Q: What does B2GP-PLYP-D3(BJ)//ωB97X-D3(BJ) give for the WOI2 + O⁻ channel of DEA to gaseous WO2I2 (remark: not checked against measurements)?
A: The thermochemical onset at 0 K is 5.92 eV.

Q: What does PBE0-D3(BJ)//ωB97X-D3(BJ) give for the gas-phase ion-pair formation e⁻ + PdO2 → PdO⁺ + O⁻ + e⁻ (remark: not checked against measurements; a ground state's spin is unsure)?
A: The thermochemical onset at 0 K is 10.10 eV.

Q: What does r2SCAN-D4//ωB97X-D3(BJ) give for dissociative electron attachment to gas-phase SO2 yielding SO⁻ + O (remark: not checked against measurements)?
A: The thermochemical onset at 0 K is 4.43 eV.

Task: estimate the PBE0-D3(BJ)//ωB97X-D3(BJ) result for the gas-phase dissociative electron attachment e⁻ + Si(SiCl3)Cl → SiCl + SiCl3⁻ (remark: not checked against measurements).
Answer: thermochemical onset at 0 K -0.31 eV

Q: What does ωB97M-V//ωB97X-D3(BJ) give for the gas-phase dissociative ionization e⁻ + RuCp(SiH3)(CO) → Ru(SiH3)(CO) + Cp⁺ + 2 e⁻ (remark: not checked against measurements)?
A: The thermochemical onset at 0 K is 12.62 eV.

Q: What does B2GP-PLYP-D3(BJ)//ωB97X-D3(BJ) give for the gas-phase electron-impact dissociative ionization e + GaCl2(NH3) → GaCl(NH3)⁺ + Cl + 2e (remark: not checked against measurements)?
A: The thermochemical onset at 0 K is 10.60 eV.

Task: estimate the B2GP-PLYP-D3(BJ)//ωB97X-D3(BJ) result for the gas-phase electron-impact dissociative ionization e + PtBr4 → PtBr3⁺ + Br + 2e (remark: not checked against measurements; a ground state's spin is unsure).
Answer: thermochemical onset at 0 K 11.25 eV

Q: What does B2GP-PLYP-D3(BJ)//ωB97X-D3(BJ) give for the gas-phase DEA pathway of Cr(CO)3 with Cr(CO)2⁻ as the ionic fragment and CO as the neutral fragment (remark: not checked against measurements; a ground state's spin is unsure)?
A: The thermochemical onset at 0 K is 0.62 eV.

Task: estimate the r2SCAN-D4//ωB97X-D3(BJ) result for the gas-phase ion-pair formation e⁻ + MeCHO → HCO⁺ + CH3⁻ + e⁻ (parent molecule: acetaldehyde) (remark: not checked against measurements).
Answer: thermochemical onset at 0 K 11.90 eV

Q: What does r2SCAN-D4//ωB97X-D3(BJ) give for the gas-phase dissociative electron attachment e⁻ + Nb(NtBu)F3 → NbF3⁻ + NtBu (remark: not checked against measurements; a ground state's spin is unsure)?
A: The thermochemical onset at 0 K is 4.70 eV.

Task: estimate the r2SCAN-D4//ωB97X-D3(BJ) result for the gas-phase dissociative electron attachment e⁻ + HfCp2(OH) → HfCp(OH)⁻ + Cp (remark: not checked against measurements).
Answer: thermochemical onset at 0 K 4.06 eV

Task: estimate the ωB97M-V//ωB97X-D3(BJ) result for the gas-phase dissociative electron attachment e⁻ + GeCl3(OiPr) → GeCl3 + OiPr⁻ (remark: not checked against measurements).
Answer: thermochemical onset at 0 K 1.96 eV

Task: estimate the ωB97M-V//ωB97X-D3(BJ) result for the gas-phase dissociative ionization e⁻ + SiEtF2 → SiEtF + F⁺ + 2 e⁻ (remark: not checked against measurements).
Answer: thermochemical onset at 0 K 22.47 eV

Q: What does ωB97M-V//ωB97X-D3(BJ) give for dissociative electron attachment to gas-phase CoOBr2 yielding CoOBr⁻ + Br (remark: not checked against measurements; unsure, as CCSD(T) disagrees)?
A: The thermochemical onset at 0 K is -1.96 eV.

Q: What does PBE0-D3(BJ)//ωB97X-D3(BJ) give for the gas-phase dissociative electron attachment e⁻ + YBr2 → YBr⁻ + Br (remark: not checked against measurements)?
A: The thermochemical onset at 0 K is 3.65 eV.

Q: What does B2GP-PLYP-D3(BJ)//ωB97X-D3(BJ) give for dissociative electron attachment to gas-phase AsCl yielding Cl⁻ and As (remark: not checked against measurements)?
A: The thermochemical onset at 0 K is -0.43 eV.

Task: estimate the PBE0-D3(BJ)//ωB97X-D3(BJ) result for the gas-phase dissociative electron attachment e⁻ + Rh(NO) → Rh⁻ + NO (remark: not checked against measurements; an atom's spin-orbit lowering may be too small).
Answer: thermochemical onset at 0 K 1.51 eV

Task: estimate the B2GP-PLYP-D3(BJ)//ωB97X-D3(BJ) result for the gas-phase ion-pair formation e⁻ + WCl5(NHMe) → WCl5⁻ + NHMe⁺ (rearranged) + e⁻ (remark: not checked against measurements).
Answer: thermochemical onset at 0 K 5.21 eV

Task: estimate the ωB97M-V//ωB97X-D3(BJ) result for the gas-phase dissociative electron attachment e⁻ + HfCp2Cl → HfCp2⁻ + Cl (remark: not checked against measurements).
Answer: thermochemical onset at 0 K 5.42 eV

Task: estimate the CCSD(T)//ωB97X-D3(BJ) result for fragmentation of a free AlH molecule into the Al⁻ anion and atomic hydrogen upon electron capture (remark: not checked against measurements).
Answer: thermochemical onset at 0 K 2.62 eV

Q: What does r2SCAN-D4//ωB97X-D3(BJ) give for the gas-phase dissociative electron attachment e⁻ + SiCpF3 → SiF3 + Cp⁻ (remark: not checked against measurements)?
A: The thermochemical onset at 0 K is 1.54 eV.

Q: What does ωB97M-V//ωB97X-D3(BJ) give for dissociative electron attachment to gas-phase YI2 yielding YI⁻ + I (remark: not checked against measurements; includes a large, rough spin-orbit shift)?
A: The thermochemical onset at 0 K is 2.67 eV.

Task: estimate the B2GP-PLYP-D3(BJ)//ωB97X-D3(BJ) result for the gas-phase ion-pair formation e⁻ + ZnEtPh → ZnPh⁻ + C2H5⁺ + e⁻ (remark: not checked against measurements).
Answer: thermochemical onset at 0 K 9.78 eV

Q: What does CCSD(T)//ωB97X-D3(BJ) give for the gas-phase dissociative ionization e⁻ + GaMe2(OH2) → GaMe(OH2)⁺ + CH3 + 2 e⁻ (remark: not checked against measurements)?
A: The thermochemical onset at 0 K is 8.51 eV.